Relaxed structures from a DFT study of these cases:
- MoO2Cl2 adsorbed on a full inhibitor layer of benzoic acid (bound by PhCOOH → C7H5O2* + ½ H2; 2.0 per nm²) on bare Mo(110)
- the reaction [C7H5O2]* + MoO2Cl2 → Cl* + [C7H5O2]MoO2Cl* at a full inhibitor layer of benzoic acid (bound by PhCOOH → C7H5O2* + ½ H2; 2.0 per nm²) on bare Mo(110)
- MoO2Cl2 adsorbed on a full inhibitor layer of benzoic acid (bound by PhCOOH → C7H5O2* + ½ H2; 2.0 per nm²), less one molecule per cell, on bare Mo(110)
- the reaction MoO2Cl2 → MoO2Cl* + Cl* at a full inhibitor layer of benzoic acid (bound by PhCOOH → C7H5O2* + ½ H2; 2.0 per nm²), less one molecule per cell, on bare Mo(110)

They can include metastable forms and reference structures, such as a clean host or a free molecule. Learned potentials proposed many of the starting structures, and made any amorphous part.

A slab (C14Cl2H10Mo89O6), relaxed in r2SCAN+rVV10 with the first 44 atoms held:
121
Lattice="12.9631 0 0 -6.1003 11.8623 0 0 0 22.5" pbc="T T F"
Mo 6.482 0 6
Mo 9.15 0.539 6
Mo 11.819 1.078 6
Mo 1.525 1.618 6
Mo 4.194 2.157 6
Mo 6.863 2.696 6
Mo 9.532 3.235 6
Mo -0.762 3.774 6
Mo 1.906 4.314 6
Mo 4.575 4.853 6
Mo 7.244 5.392 6
Mo -3.05 5.931 6
Mo -0.381 6.47 6
Mo 2.288 7.01 6
Mo 4.957 7.549 6
Mo 7.625 8.088 6
Mo -2.669 8.627 6
Mo 0 9.166 6
Mo 2.669 9.706 6
Mo 5.338 10.245 6
Mo -4.957 10.784 6
Mo -2.288 11.323 6
Mo 0 0 8.223
Mo 2.669 0.539 8.223
Mo 5.338 1.078 8.223
Mo 8.007 1.618 8.223
Mo 10.676 2.157 8.223
Mo 0.381 2.696 8.223
Mo 3.05 3.235 8.223
Mo 5.719 3.774 8.223
Mo 8.388 4.314 8.223
Mo -1.906 4.853 8.223
Mo 0.763 5.392 8.223
Mo 3.431 5.931 8.223
Mo 6.1 6.47 8.223
Mo 8.769 7.01 8.223
Mo -1.525 7.549 8.223
Mo 1.144 8.088 8.223
Mo 3.813 8.627 8.223
Mo 6.482 9.166 8.223
Mo -3.813 9.706 8.223
Mo -1.144 10.245 8.223
Mo 1.525 10.784 8.223
Mo 4.194 11.323 8.223
Mo 11.812 1.08 10.443
Mo 1.537 1.612 10.442
Mo 4.218 2.155 10.441
Mo 1.916 4.305 10.445
Mo 4.555 4.867 10.399
Mo -3.041 5.924 10.442
Mo -0.362 6.471 10.431
Mo 7.626 8.064 10.429
Mo -2.713 8.66 10.408
Mo -0.013 9.178 10.44
Mo 6.493 0.006 10.468
Mo 9.173 0.555 10.465
Mo 6.884 2.689 10.485
Mo 9.538 3.236 10.487
Mo -0.754 3.786 10.476
Mo 7.243 5.377 10.453
Mo 2.262 6.988 10.465
Mo 4.947 7.556 10.476
Mo 2.674 9.701 10.473
Mo 5.347 10.244 10.488
Mo -4.99 10.776 10.456
Mo -2.289 11.334 10.451
Mo 2.746 0.558 12.539
Mo 8.738 6.941 12.549
Mo -1.553 7.59 12.51
Mo -3.823 9.66 12.548
Mo 1.484 10.796 12.524
Mo 0.419 2.665 12.623
Mo 3.057 3.221 12.621
Mo 5.684 3.791 12.58
Mo 8.472 4.335 12.64
Mo 6.116 6.467 12.617
Mo 3.708 8.62 12.606
Mo -1.117 10.299 12.618
Mo 0.075 0.007 12.662
Mo 5.321 0.995 12.667
Mo 7.962 1.648 12.67
Mo 10.721 2.131 12.694
Mo -1.964 4.937 12.668
Mo 0.754 5.345 12.73
Mo 3.452 5.928 12.688
Mo 6.541 9.115 12.692
Mo 4.217 11.3 12.7
Mo 1.145 8.135 12.761
O 8.07 3.115 14.436
O 3.895 9.838 14.424
O 6.523 1.479 14.455
C 6.767 2.801 14.492
Cl -2.167 9.091 14.59
C 5.173 10.145 14.632
C 4.369 3.365 14.713
C 6.053 5.187 14.68
O 0.703 5.263 14.725
Mo -0.403 6.732 14.667
O 0.859 8.079 14.744
O 6.083 9.229 14.73
C 10.521 0.673 14.796
C 0.315 1.464 14.796
C -0.734 2.457 14.782
C 5.756 3.768 14.77
C 3.329 4.351 14.82
C 4.987 6.163 14.786
C 5.486 11.548 14.769
C 0.013 0.065 14.878
C 10.854 2.061 14.913
C 3.624 5.747 14.93
H 4.153 2.351 15.031
H 7.045 5.485 15.004
H 1.297 1.773 15.141
H -0.479 3.458 15.111
H 5.247 7.159 15.129
H 9.549 0.361 15.162
H 2.353 4.041 15.168
Cl -2.406 5.448 15.252
H -5.397 11.235 15.34
H 10.143 2.739 15.363
H 2.896 6.411 15.381
